First-principles data

HCl-modified H-Si(111) (originally one H on each top Si, 0.9 HCl/nm² added), recoil ejection of Cl from the surface, T = 0 K, cell area A = 1.15 nm², outward recoil ⊥ surface, Cl bound to 1 surface Si, height −0.15 Å relative to the topmost atom
functional: r²SCAN
remark: this method missed its lab check on differences between elements' cohesive energies
rigid dissociation energy for loss of neutral Cl (no atoms relaxed): 4.16 eV